Simulation summary

Q: What does r2SCAN meta-GGA give for Er2Al3Si2 [C2/m]?
A: The DOS at the Fermi level is 0.26 per eV per atom.

Task: estimate the r2SCAN meta-GGA result for Fe4Rh5Pt [P4/mmm].
Answer: DOS at the Fermi level 0.54 per eV per atom

Task: estimate the r2SCAN meta-GGA result for MgNiSn2 [Cmmm].
Answer: DOS at the Fermi level 0.32 per eV per atom

Task: estimate the r2SCAN meta-GGA result for Mg3Cu [Pnma].
Answer: DOS at the Fermi level 0.34 per eV per atom

Task: estimate the r2SCAN meta-GGA result for SrZn3Sn2 [C2/m].
Answer: DOS at the Fermi level 0.26 per eV per atom

Q: What does r2SCAN meta-GGA give for Zr3Co2Ga3 [Cmcm]?
A: The DOS at the Fermi level is 0.57 per eV per atom.

Q: What does r2SCAN meta-GGA give for ScMnRh2 [P4/mmm]?
A: The DOS at the Fermi level is 0.36 per eV per atom.

Task: estimate the r2SCAN meta-GGA result for TiVP [Pnma].
Answer: DOS at the Fermi level 0.43 per eV per atom

Task: estimate the r2SCAN meta-GGA result for Mg6Pd5Pt [Cmmm].
Answer: DOS at the Fermi level 0.29 per eV per atom

Q: What does r2SCAN meta-GGA give for ScCuAl4 [Cmcm]?
A: The DOS at the Fermi level is 0.35 per eV per atom.

Q: What does r2SCAN meta-GGA give for Zr6P2S [C2/m]?
A: The DOS at the Fermi level is 0.71 per eV per atom.

Task: estimate the r2SCAN meta-GGA result for Tm3Ni7B2 [P63/mmc].
Answer: DOS at the Fermi level 0.46 per eV per atom

Q: What does r2SCAN meta-GGA give for PdPt4Ag4 [I4/mmm]?
A: The DOS at the Fermi level is 0.57 per eV per atom.

Q: What does r2SCAN meta-GGA give for Ti12NiGa3 [Pmmm]?
A: The DOS at the Fermi level is 0.72 per eV per atom.

Task: estimate the r2SCAN meta-GGA result for Y4Fe4Co12B3C [P-6m2].
Answer: DOS at the Fermi level 0.81 per eV per atom

Task: estimate the r2SCAN meta-GGA result for YMn2Si2C [P4/mmm].
Answer: DOS at the Fermi level 0.33 per eV per atom

Task: estimate the r2SCAN meta-GGA result for Ni2Rh4Sn2B [I4/mmm].
Answer: DOS at the Fermi level 0.54 per eV per atom

Q: What does r2SCAN meta-GGA give for Fe3Pd2 [P4/mmm]?
A: The DOS at the Fermi level is 0.63 per eV per atom.

Q: What does r2SCAN meta-GGA give for Ti4TaNi5Sn5 [R3m]?
A: The DOS at the Fermi level is 0.29 per eV per atom.

Task: estimate the r2SCAN meta-GGA result for Ba2AuGa4Al3 [P-4m2].
Answer: DOS at the Fermi level 0.34 per eV per atom

Task: estimate the r2SCAN meta-GGA result for Ti4TaAl3 [P4/mmm].
Answer: DOS at the Fermi level 0.67 per eV per atom

Q: What does r2SCAN meta-GGA give for Ca3Pd4Sn4 [I-43m]?
A: The DOS at the Fermi level is 0.51 per eV per atom.

Task: estimate the r2SCAN meta-GGA result for LaMgZnGa2 [I-4m2].
Answer: DOS at the Fermi level 0.28 per eV per atom

Task: estimate the r2SCAN meta-GGA result for Mg2ZrZn4 [Immm].
Answer: DOS at the Fermi level 0.43 per eV per atom

Task: estimate the r2SCAN meta-GGA result for Ti5Pt6Cu [Immm].
Answer: DOS at the Fermi level 0.55 per eV per atom

Q: What does r2SCAN meta-GGA give for YMg5Au2 [Immm]?
A: The DOS at the Fermi level is 0.47 per eV per atom.

Q: What does r2SCAN meta-GGA give for YRhCu [Cmcm]?
A: The DOS at the Fermi level is 0.44 per eV per atom.

Task: estimate the r2SCAN+rVV10 result for Hg5Sb2Br5 [P-1].
Answer: DOS at the Fermi level 0.12 per eV per atom

Task: estimate the r2SCAN meta-GGA result for Ca2AgZn [Amm2].
Answer: DOS at the Fermi level 0.63 per eV per atom

Q: What does r2SCAN meta-GGA give for La2Ni5Cu5 [Pmmm]?
A: The DOS at the Fermi level is 0.53 per eV per atom.

Q: What does r2SCAN meta-GGA give for YRuRhGa2 [I-4m2]?
A: The DOS at the Fermi level is 0.25 per eV per atom.

Task: estimate the r2SCAN meta-GGA result for La2PtCu3 [Fmmm].
Answer: DOS at the Fermi level 0.78 per eV per atom